DFT results

Crystal & Symmetry & Case & Method & Remark & Result & experimental value \\
\hline
Ga3Al3AsP5 & Cm & - & SevenNet-l3i5 (machine-learned potential) & - & heat of formation -0.52 eV atom⁻¹ & - \\
trigonal C2 Si1 Ti1 & P3m1, no. 156 & neutral antisite Ti on the Si sublattice (site 2 of 2), -1.5% biaxial strain in the (0001) plane of the ordered structure, 32-atom supercell, referenced to the pure elements & SevenNet-0 (machine-learned potential) & - & E$_f$ 0.27 eV & - \\
Fe2Ni & I4/mmm & under -0.5% of biaxial strain in the (001) plane & DFT-LDA & - & DOS within ~0.4 eV of E$_F$ 1.244 states/eV per atom; DOS spin polarization near E$_F$ 10.26 %; maximum local spin moment 2.086 Bohr magnetons & - \\
monoclinic ordered Si$_{0.5}$Ge$_{2.5}$N$_4$ & Pm, no. 6 & - & r2SCAN meta-GGA & - & a-axis length 7.964 angstrom; b 3.053 angstrom; unit cell dimension c 7.979 angstrom & - \\
LiNbO2 & P63/mmc & - & DFT (PBEsol) & - & computed widest DOS gap near the Fermi level E$_F$ 1.641 eV; computed HOMO-LUMO energy gap ΔE$_{HL}$ 1.641 eV & - \\
orthorhombic Pd$_2$GaSb (palladium gallium antimonide) & Pmn2$_1$, no. 31 & - & MACE-MPA-0 (machine-learned potential) & without LO-TO splitting & highest Γ-point phonon frequency 175 1/cm & - \\
MoN & P63/mmc & Sb substituting for Mo (site 2 of 2), 6.25% Sb & DFT (PBE) & - & a-axis length 2.876 angstrom; unit cell dimension c 11.60 angstrom; average of the 6 shortest interatomic distances from the doping site 2.400 angstrom; per-atom volume change ΔV/V$_0$ 2.815 % & - \\
normal spinel Mg$_2$SnO$_4$ & - & - & PBE+D3(BJ) & - & computed VBM–CBM gap 2.00 eV & - \\
orthorhombic CuAuIn$_2$ intermetallic & Cmmm, no. 65 & - & r2SCAN meta-GGA & - & DOS within ~0.4 eV of E$_F$ 0.354 states/eV per atom & - \\
hexagonal SnC (tin carbide) & P6$_3$mc, no. 186 & - & DFT (PBEsol) & - & computed widest DOS gap near the Fermi level E$_F$ 0.904 eV; computed HOMO-LUMO energy gap ΔE$_{HL}$ 0.904 eV & - \\
MnCoPtNi intermetallic & - & thin (110)-oriented layer, slab thickness of about 8 Å, indexed in the ordered cell, Mn atoms nearest the surface replaced with Cu & DFT (PBEsol) & - & ⟨d$_{NN}$⟩ 2.460 angstrom; z$_{max}$ − z$_{min}$ of the atomic positions 6.410 angstrom; nearest-neighbor distance between a substituted site and the rest of the film 2.482 angstrom & - \\
rhombohedral C1 O1 V2 & R$\bar{3}$m, no. 166 & - & DFT-LDA & - & DOS within ~0.2 eV of E$_F$ 0.508 states/eV per atom; avg. Fermi velocity v$_F$ 4.164 10⁵ m/s; shear modulus (VRH average) 136.9 GPa; VRH-averaged elastic modulus E 355.1 GPa; C11 496.9 GPa; C12 205.1 GPa & - \\
cubic ordered SnAs$_{0.75}$P$_{0.25}$ & Pm$\bar{3}$m, no. 221 & Al dopant on a Sn site (next to 6 As), 1 out of 16 & r2SCAN+D3(BJ)-ATM & - & DOS within ~0.4 eV of E$_F$ 0.312 states/eV per atom & - \\
tetragonal In$_2$GaSb$_3$ (indium gallium antimonide) & I$\bar{4}$m2, no. 119 & (100) surface, d$_{slab}$ = 9.2 Å & PET-OMat-S (machine-learned potential) & - & surface formation energy 0.37 J m-2 & - \\
Ti3Co3Si2Ge & P-6 & - & DFT (PBE) & - & DOS within ~0.4 eV of E$_F$ 0.769 states/eV per atom; DOS spin polarization near E$_F$ 2.66 %; maximum local spin moment 0.139 Bohr magnetons & - \\
rhombohedral B1 P1 Ta2 & R$\bar{3}$m, no. 166 & (11$\bar{2}$0) surface, d$_{slab}$ = 5.0 Å & DFT (PBEsol) & - & surface formation energy 2.73 J m-2 & - \\
In5P4As & R3m & - & PET-OMat-S (machine-learned potential) & - & C44 26.44 GPa & - \\
monoclinic Mo1 S1 Se3 W1 & Cm, no. 8 & - & r2SCAN+D3(BJ) & - & a-axis length 26.42 angstrom; b 3.268 angstrom; unit cell dimension c 5.657 angstrom; volumetric mass density 7.629 g/cm3; ⟨d$_{NN}$⟩ 2.465 angstrom; lattice parameter β (conventional cell) 101.9 deg & - \\
Mg3SSeTe & Imm2 & Cl substituting for S, 1 in 5 & revTPSS & doubtful: it includes the strain energy of another functional's geometry & substitution energy 1.51 eV & - \\
Pd2Pt2Si3Ge & Pm & - & LAK & doubtful: it includes the strain energy of another functional's geometry & formation energy referenced to the Pmc21 phases of PdPtGe$_2$ and PdPtSi$_2$ 3.474 meV per atom & - \\
monoclinic ordered Si$_{0.5}$Sn$_{0.25}$Ge$_{0.25}$ & Pm, no. 6 & - & GFN1-xTB (tight binding) & - & formation energy referenced to the Pm phases of SiGe and SiSn -103.9 meV per atom & - \\
WMoSe2Te2 & P-6m2 & Sb substituting for Mo, 1 in 4 & DFT (PBE) & doubtful & net spin magnetisation per cell 0.000 Bohr magnetons; maximum local spin moment 0.000 Bohr magnetons & - \\
tetragonal Cu$_2$Sb (copper antimonide) & P4/nmm, no. 129 & (100) surface, d$_{slab}$ = 7.9 Å & DFT (PBEsol) & - & vacuum work function 4.76 eV & - \\
1T-NbSe$_2$ & P$\bar{3}$m1, no. 164 & freestanding sheet, 1L & PBE+D3(BJ) & - & energy of cleavage 0.63 J m-2 & - \\
monoclinic ordered Zr$_{0.5}$Ti$_{0.5}$N & P2/m, no. 10 & - & r2SCAN+rVV10+SOC & - & DOS within ~0.4 eV of E$_F$ 0.365 states/eV per atom & - \\
orthorhombic Cd1 Mg1 Se2 Te2 Zn2 & Cmm2, no. 35 & - & PET-OMAD-S+D3(BJ) (machine-learned potential) & - & bulk elastic modulus 52 GPa & - \\
WZ AlAs & - & (10$\bar{1}$0) surface, d$_{slab}$ = 6.9 Å & DFT-LDA & - & conduction band minimum below the vacuum level 4.06 eV & AlAs (F-43m): electron affinity 3.5 eV (300 K) \\
trigonal Bi2 Ge1 Sb2 Te7 & P3m1, no. 156 & Sn dopant on a Bi site (site 1 of 2), 1 out of 6 & rev-vdW-DF2 & - & a-axis length 4.330 angstrom; unit cell dimension c 23.70 angstrom; average of the 6 shortest interatomic distances from the doping site 3.142 angstrom; per-atom volume change ΔV/V$_0$ -0.753 % & - \\
NiAs-type NiTe & P6$_3$/mmc, no. 194 & (10$\bar{1}$0) surface, d$_{slab}$ = 10.3 Å & DFT-LDA & - & DOS within ~0.2 eV of E$_F$ 0.610 states/eV per atom & - \\
rhombohedral C1 N1 Nb1 Zr1 & R3m, no. 160 & (11$\bar{2}$0) surface, d$_{slab}$ = 9.6 Å & MACE-MPA-0 (machine-learned potential) & - & surface formation energy 2.46 J m-2 & - \\
orthorhombic La1 O1 S1 & Cmce, no. 64 & (110) surface, d$_{slab}$ = 8.0 Å & r2SCAN meta-GGA & - & surface formation energy 0.98 J m-2 & - \\
orthorhombic ordered Sn$_{0.5}$Ge$_{0.5}$ & Pmma, no. 51 & (100) surface, hydrogen-terminated film, 4.3 Å thick & DFT (PBEsol) & - & conduction band minimum below the vacuum level 3.44 eV & - \\